DFT results

Calculations on K on the Ba site (KBa) in alpha-BaZn2As2 (at the defect's most favorable μ limit) with r²SCAN with HSE06 band edges yield a ΔH_f (E_F = E_VBM + E_g/2) of -0.47 eV.
With r²SCAN+rVV10 with HSE06 band edges, we obtain for I on the Te site (ITe) in indium monotelluride (No. 160) (Wyckoff position 3a (0, 0, 0.49)) a transition level ε(+/−) measured from the VBM of 0.68 eV and a transition level ε(+/−) measured down from the CBM of 0.34 eV.